Simulation summary

Within r²SCAN, a neutral Nb vacancy in Sr3HfNb2O9 [P4/mmm] (30-atom cell) is found to have a density of states N(E) averaged over approximately EF ± 0.4 eV of 0.424 states/eV per atom. Within r2SCAN+SOC, a neutral Si vacancy (site 6 of 10) in Sn3GeSi10 [Cm] (42-atom cell) is found to have a density of states N(E) averaged over approximately EF ± 0.4 eV of 0.182 states/eV per atom. Within HSE, orthorhombic Pd-Cu compound Pd3Cu5 [#65] is found to have a density of states N(E) averaged over approximately EF ± 0.4 eV of 0.233 states/eV per atom. Within r²SCAN, a substitutional Al impurity at the Ni site (site 1 of 3) in hexagonal Co-Ni compound CoNi7 [#187] (1 in 21) is found to have a density of states N(E) averaged over approximately EF ± 0.4 eV of 1.202 states/eV per atom, a spin polarization near EF of -75.38 %, a cell spin magnetic moment of 19.34 μB and a maximum local spin moment of 2.072 μB. Within WC, a substitutional Ni impurity at the Co site (site 8 of 9) in trigonal Co-Ag compound Co9Ag7 [#156] (11.1% Ni) is found to have a density of states N(E) averaged over approximately EF ± 0.4 eV of 0.835 states/eV per atom, a spin polarization near EF of -60.45 %, a cell spin magnetic moment of 14.37 μB and a maximum local spin moment of 1.774 μB. A neutral Se vacancy in Pd3NiSe4 [P42/m] (32-atom cell) was studied in HSE (remark: doubtful: the average over energy may be far from the value at the Fermi level itself, and can even change the other way), where its density of states N(E) averaged over approximately EF ± 0.4 eV equals 0.135 states/eV per atom. trigonal PtPd3Te8 (platinum palladium telluride) [#164] was studied in r²SCAN, where its density of states N(E) averaged over approximately EF ± 0.4 eV equals 0.427 states/eV per atom. ZrMoSe3Te [P3m1] was studied in r2SCAN+rVV10, where its density of states N(E) averaged over approximately EF ± 0.4 eV equals 0.371 states/eV per atom. Within r²SCAN, a substitutional P impurity at the Ge site (next to 1 Ge, 1 Si and 2 Sn) in monoclinic Sn2SiGe2 [#8] (6.25% P) is found to have a density of states N(E) averaged over approximately EF ± 0.4 eV of 0.160 states/eV per atom. Within BLYP, Hf substituting for Sr in Sr2MgAg3Bi4 [C222] (1 in 6) is found to have a density of states N(E) averaged over approximately EF ± 0.4 eV of 0.225 states/eV per atom. Within HSE, tetragonal Ti-Ru-Pd compound Ti3RuPd4 [#123] is found to have a density of states N(E) averaged over approximately EF ± 0.4 eV of 0.347 states/eV per atom. Within MS-PBEl, trigonal Ti2Mo2S5Te3 [#156] is found to have a density of states N(E) averaged over approximately EF ± 0.4 eV of 0.412 states/eV per atom.